hybrid DFT (HSE06) predicts that VCuAl (space group P4/nmm) has a density of states N(E) averaged over approximately EF ± 0.4 eV of 0.373 states/eV per atom. PET-MAD-S 1.6 (machine-learned potential) predicts that Ta substituting for Ti in B11 TiAg (space group P4/nmm) (1 in 16) has an energy of substitution of 0.42 eV. DFT (PBEsol) predicts that the (11-20) surface of HfWSi2C4 (space group P3m1) (4.8 Å film) has an E_vac − EF of 4.08 eV. r²SCAN+D3(BJ) gives rhombohedral HfSeHBr (space group R3m, rhombohedral) a formation enthalpy of -1.35 eV per atom.